Computed values

According to hybrid DFT (HSE06), F on O's site in Ba2Ti4O9F2 (C2/m) (site 4i at 0.12 0 0.35) (remark: further charges may be stable) has a transition level above valence band (+1/0) of 3.59 eV and a transition level below conduction band (+1/0) of 0.52 eV.
According to hybrid DFT (HSE06), an Y_Ca center in rock-salt calcium sulfide (Fm-3m, no. 225) has a transition level above valence band (+1/0) of 3.37 eV and a transition level below conduction band (+1/0) of 0.05 eV.
According to DD-RSH-CAM, a Ge_i center in GeO6Te2 (P21/c, no. 14) (remark: further charges may be stable) has a transition level above valence band (+4/+2) of 1.66 eV, a transition level below conduction band (+4/+2) of 5.16 eV, a transition level above valence band (+2/+1) of 3.46 eV, a transition level below conduction band (+2/+1) of 3.36 eV, a transition level above valence band (+1/0) of 3.69 eV and a transition level below conduction band (+1/0) of 3.14 eV.
At the r²SCAN with HSE06 band edges level, an O_N center in Ge2N6Sr5 (C2/c, no. 15) (crystallographic site 8f, atomic coordinates (0.06, 0.46, 0.37)) shows a transition level above valence band (+1/0) of 2.50 eV and a transition level below conduction band (+1/0) of 0.01 eV.
According to hybrid DFT (HSE06), an Al_Ge center in CaGeO5Zr (P-1, no. 2) has a transition level above valence band (0/-1) of 0.93 eV and a transition level below conduction band (0/-1) of 4.74 eV.
According to r²SCAN with HSE06 band edges, an As_i center in Al2As4Ca3 (C2/c, no. 15) has a transition level above valence band (+1/0) of 0.26 eV, a transition level below conduction band (+1/0) of 1.47 eV, a transition level above valence band (0/-1) of 0.43 eV and a transition level below conduction band (0/-1) of 1.30 eV.
At the DD-RSH-CAM level, a Ti_Ta center in beta-tantalum oxynitride shows a transition level above valence band (+3/+2) of 0.84 eV and a transition level below conduction band (+3/+2) of 2.55 eV.
According to hybrid DFT (HSE06), a B_N center in h-boron nitride (remark: B_N(+1) may not be converged) has a transition level above valence band (+1/0) of 0.59 eV and a transition level below conduction band (+1/0) of 4.96 eV.
According to r²SCAN with HSE06 band edges, Mg on Cu's site in Cu2HgSiSe3S (Cm) has a transition level above valence band (+1/0) of 1.07 eV and a transition level below conduction band (+1/0) of 0.01 eV.
At the r²SCAN with HSE06 band edges level, a Ga_Ge center in Ga2GeO5 (Cmcm, no. 63) shows a transition level above valence band (+2/+1) of 0.81 eV, a transition level below conduction band (+2/+1) of 3.74 eV, a transition level above valence band (0/-1) of 1.37 eV and a transition level below conduction band (0/-1) of 3.18 eV.
At the r²SCAN+rVV10 with HSE06 band edges level, a Sn_Bi center in rhombohedral bismuth selenide (R-3m, no. 166) (remark: further charges may be stable) shows a transition level above valence band (+1/-1) of 0.52 eV and a transition level below conduction band (+1/-1) of 0.30 eV.
At the hybrid DFT (HSE06) level, a V_Se center in SbScSe3 (P21/m, no. 11) (Wyck. 2e, frac. coords [0.4, 0.25, 0.16]) (remark: further charges may be stable) shows a transition level above valence band (+2/0) of 0.22 eV and a transition level below conduction band (+2/0) of 0.91 eV.
According to r²SCAN with HSE06 band edges, a V_O center in Ag2BGaO4 (I-4, no. 82) (remark: further charges may be stable) has a transition level above valence band (+2/0) of 1.31 eV and a transition level below conduction band (+2/0) of 0.76 eV.
At the r²SCAN with HSE06 band edges level, a V_F center in rhodium trifluoride (RhF3) (R-3c, no. 167) shows a transition level above valence band (+1/0) of 1.02 eV, a transition level below conduction band (+1/0) of 2.13 eV, a transition level above valence band (0/-1) of 1.95 eV and a transition level below conduction band (0/-1) of 1.20 eV.
According to r²SCAN with HSE06 band edges, an Al_Zn center in tetragonal zinc orthotitanate (Wyckoff position 4a (0, 0.24, 0)) (remark: further charges may be stable) has a transition level above valence band (+1/0) of 3.54 eV and a transition level below conduction band (+1/0) of 0.62 eV.
According to hybrid DFT (HSE06), Al on Zn's site in CaZn(CO3)2 (R-3) (remark: further charges may be stable) has a transition level above valence band (+1/0) of 5.31 eV, a transition level below conduction band (+1/0) of 0.87 eV, a transition level above valence band (0/-1) of 5.60 eV and a transition level below conduction band (0/-1) of 0.58 eV.
According to r²SCAN with HSE06 band edges, a Sb_i center in Au3Sb4Y3 (I-43d, no. 220) (remark: further charges may be stable) has a transition level above valence band (+1/0) of 0.96 eV and a transition level below conduction band (+1/0) of 0.01 eV.
According to hybrid DFT (HSE06), Ba on Hf's site next to Sr on Hf's site in monoclinic HfO2 (P21/c) has a transition level above valence band (-2/-4) of 2.21 eV and a transition level below conduction band (-2/-4) of 3.48 eV.
At the r²SCAN with HSE06 band edges level, O vacancy in Na4MgTeO6 (C2) (site 4c at 0.23 0.48 0.3) (remark: further charges may be stable) shows a transition level above valence band (+2/+1) of 1.96 eV, a transition level below conduction band (+2/+1) of 2.64 eV, a transition level above valence band (+1/0) of 2.48 eV and a transition level below conduction band (+1/0) of 2.13 eV.
According to r²SCAN+rVV10 with HSE06 band edges, a S_Se center in Bi4P6Se18 (P-1, no. 2) (2i position, fractional coordinates 0.17, 0.78, 0.3) has a transition level above valence band (+1/0) of 0.07 eV and a transition level below conduction band (+1/0) of 1.98 eV.
At the hybrid DFT (HSE06) level, a V_Hg center in CsHgLiS2 (Cmme, no. 67) shows a transition level above valence band (+1/0) of 0.59 eV, a transition level below conduction band (+1/0) of 2.90 eV, a transition level above valence band (0/-2) of 1.66 eV and a transition level below conduction band (0/-2) of 1.83 eV.
At the r²SCAN with HSE06 band edges level, a F_O center in zinc metavanadate (ZnV2O6) (Pbcn, no. 60) (Wyckoff 8d, x = 0.25, y = 0.36, z = 0.4) (remark: further charges may be stable) shows a transition level above valence band (+1/0) of 2.78 eV and a transition level below conduction band (+1/0) of 0.73 eV.
According to hybrid DFT (HSE06), an Y_i center in yttrium scandate (YScO3) (P63cm, no. 185) (remark: further charges may be stable) has a transition level above valence band (+3/+2) of 3.66 eV, a transition level below conduction band (+3/+2) of 1.22 eV, a transition level above valence band (+2/+1) of 4.41 eV and a transition level below conduction band (+2/+1) of 0.47 eV.
According to hybrid DFT (HSE06), a N_Se center in CuGaSeTe (Cc, no. 9) has a transition level above valence band (0/-1) of 0.04 eV and a transition level below conduction band (0/-1) of 1.32 eV.
According to r²SCAN with HSE06 band edges, a La_Bi center in BiLaO4 (C2/c, no. 15) has a transition level above valence band (+2/+1) of 1.05 eV and a transition level below conduction band (+2/+1) of 1.40 eV.
At the r²SCAN with HSE06 band edges level, a Co_Zr center in monoclinic zirconia (P21/c, no. 14) shows a transition level above valence band (+2/+1) of 0.67 eV, a transition level below conduction band (+2/+1) of 4.54 eV, a transition level above valence band (+1/0) of 0.96 eV, a transition level below conduction band (+1/0) of 4.25 eV, a transition level above valence band (0/-1) of 1.40 eV and a transition level below conduction band (0/-1) of 3.80 eV.
At the DD-RSH-CAM level, a H_i center in Cd3Cl8Hg (R-3m, no. 166) shows a transition level above valence band (+1/-1) of 3.88 eV and a transition level below conduction band (+1/-1) of 1.54 eV.
At the hybrid DFT (HSE06) level, N on O's site in hexagonal La2O3 (P-3m1) (remark: N_O(+4) may not be converged; the host may rearrange around N_O(+2)) shows a transition level above valence band (+4/+2) of 1.66 eV and a transition level below conduction band (+4/+2) of 3.64 eV.
At the r²SCAN+rVV10 with HSE06 band edges level, an Al_Sn center in As3Mg2PSn2 (C2, no. 5) shows a transition level above valence band (0/-1) of 0.04 eV and a transition level below conduction band (0/-1) of 1.44 eV.
According to hybrid DFT (HSE06), O on Sb's site in BaMg2Sb2 (P-3m1) has a transition level above valence band (+1/0) of 0.93 eV, a transition level below conduction band (+1/0) of 0.44 eV, a transition level above valence band (0/-1) of 1.32 eV and a transition level below conduction band (0/-1) of 0.05 eV.
At the r²SCAN with HSE06 band edges level, Ca vacancy in Ca2(C2O4)Cl2·2H2O (C2/m) (remark: further charges may be stable) shows a transition level above valence band (0/-2) of 2.84 eV and a transition level below conduction band (0/-2) of 2.41 eV.
At the hybrid DFT (HSE06) level, P vacancy in CdGa4P4S (R3m) (site 3a at 0 0 0.05) (remark: further charges may be stable) shows a transition level above valence band (+3/+1) of 0.32 eV, a transition level below conduction band (+3/+1) of 2.04 eV, a transition level above valence band (+1/0) of 1.31 eV, a transition level below conduction band (+1/0) of 1.05 eV, a transition level above valence band (0/-1) of 1.43 eV and a transition level below conduction band (0/-1) of 0.93 eV.